CaPdRuGe2 (I-4m2, #119), Pt-on-Pd substitution, substitution level 1/5; r2SCAN; substitution energy E_sub -0.37 eV
GaAl6N3P4 (R3m), neutral Ga-on-Al antisite (site 5 of 6), 42-atom cell, from the pure elements; LDA (remark: doubtful: it includes the strain energy of another functional's geometry); ΔEf 0.48 eV
V2W (P63/mmc), (10-10) surface, 8.5 Å film; PBEsol; γ_surf 3.16 J/m²
T2-Ta5B2Si; r2SCAN-L; N(E) within ~0.4 eV of EF 0.326 states/eV per atom
Cd5HgS3Se3 (P3m1, #156), Zn-on-Hg substitution, substitution level 1/4; HSE06; calculated max. energy gap near EF 1.277 eV; calculated energy gap between occupied and unoccupied states 1.277 eV
YFeF6 (Fm-3m), (001) surface, 8.2 Å film; r2SCAN; IP 8.46 eV
TiV2WN2 (Imm2); r2SCAN+SOC; volume per atom 11.4 Å^3/atom
Ti5Sn (Cmmm), (100) surface, 6.0 Å film; PBEsol; γ_surf 1.85 J/m²
CuFe2S3 (Pnma, #62), (010) surface, t_film = 14.4 Å; r2SCAN; vacuum work function 5.28 eV
Nb4GeC2Sb (P-6m2, #187); r2SCAN; N(E) within ~0.2 eV of EF 0.502 states/eV per atom
Sc2BiSbO8 (Cmmm); HSE06; calculated electronic band gap 2.34 eV
21R-SiC (R3m), Se substituting for Si (site 1 of 7), 14.3% Se; r2SCAN; unit-cell parameter a 3.092 angstrom; unit-cell parameter c 57.86 angstrom; average of the 4 shortest interatomic distances from the doping site 2.313 angstrom; volumetric strain based on volume per atom 10.39 %